- tetragonal PbTiO3 in P4mm, at 10 GPa: GGA-PBEsol (remark: doubtful) lattice constant c 3.905 Å, change in volume -8.040 %; vs expt.: PbTiO3 (tetragonal, P4mm) at ambient pressure: a = 3.902, c = 4.147 Å